r2SCAN+SOC run on Y5Ga2Sn in No. 69, Va_Sn^0 defect, 32-atom supercell, referenced to the pure elements (remark: doubtful: it includes the strain energy of another functional's geometry) finished: E_form = 4.04 eV